First-principles data

Within DFT-r2SCAN, Ba₂CaO₂F₂ in #139 is found to have a field gradient Vzz (Ba) of -7.73 ×10²¹ V/m², a field gradient's asymmetry (Ba) of 0.00, a quadrupole coupling size (Ba) of 44.1 MHz, a highest NQR line (Ba) of 22.0 MHz, a field gradient Vzz (Ca) of 8.56 ×10²¹ V/m² and a field gradient's asymmetry (Ca) of 0.00.